Calculated properties

bare Ru(0001) versus AlN(0001), with NH2 on three in four of the top Al atoms and NH3 on the rest, initial uptake of tricarbonyl(trimethylenemethane)ruthenium after the inhibitor 3-hexyne (100 Pa; a layer with a one-molecule gap in each cell wherever it stays), precursor at 10 Pa by transition-state theory on rev-vdW-DF2//r2SCAN+rVV10 (no better than guessing on published processes) (remark: this method missed its lab check on sticking probabilities; first steps on ideal surfaces, not a film's selectivity; this approach missed its lab check on selectivity; uptake on AlN may be too low; uptake on Ru(0001) is rough) -> log10 of the ratio of the uptake rate on Ru(0001) to that on AlN at 150 °C 4.8, log10 of the ratio of the uptake rate on Ru(0001) to that on AlN at 250 °C 3.6, log10 of the ratio of the uptake rate on Ru(0001) to that on AlN at 350 °C 2.8